monoclinic cobalt gallium fluoride (CoGa2F9) (C2/m) was studied in r2SCAN+U, where its volume equals 13.5 Å³ per atom.
Na4LaPtSi3 (Pmmn) was studied in r²SCAN, where its volume equals 26.6 Å³ per atom.
Within r²SCAN, orthorhombic Hf-Ni-Ir-Pt compound Hf4Ni4Ir3Pt5 (Cmmm) is found to have a volume of 14.8 Å³ per atom.
Within the free ion's multiplets, LaYbAlO4 (I4mm) is found to have a free f ion's effective moment at 300 K of 0.00 μB.
Within GGA-PBE, hexagonal vanadium molybdenum boride (V2MoB6) (P6/mmm) is found to have a magnetic moment of 0.00 μB per atom.
Within r2SCAN+rVV10, rhombohedral cesium indium iodide (CsInI2) (R-3m) is found to have a density of 4.30 g/cm³, an energy above competing phases of 73 meV/atom and a cohesive energy of 2.67 eV/atom.
tetragonal lanthanum samarium antimonide (LaSmSb) (I4/mmm) was studied in the free ion's multiplets, where its free f ion's effective moment at 300 K equals 1.6 μB.
Within r2SCAN+rVV10, orthorhombic sodium iron chloride (NaFeCl4) (Cmcm) is found to have a largest atomic moment of 3.78 μB, a magnetisation of 0.00 T and a lead of parallel spins over the best other order of -4 meV per magnetic atom.
Within Slack's formula on r2SCAN+U's elastic constants, Ruddlesden-Popper Sr3Fe2O6 is found to have a lattice thermal conductivity at 300 K by Slack's formula of 7.8 W/(m K).
Li2CdSi (F-43m) was studied in r²SCAN, where its bulk modulus equals 53 GPa.
Within HSEsol, double perovskite Cs2CuInBr6 is found to have a volume of 30.4 Å³ per atom.
hexagonal yttrium bismuth chloride (YBiCl6) (P-6) was studied in r2SCAN+D4, where its volume equals 24.5 Å³ per atom.